face-centered cubic Pt (110)/rhombohedral RbIO3 (11-20) interface by r2SCAN+rVV10 with HSE06 band edges (remark: this method failed a lab check: a barrier's change between two metals on one substrate) → electron barrier 1.22 eV, hole barrier 2.37 eV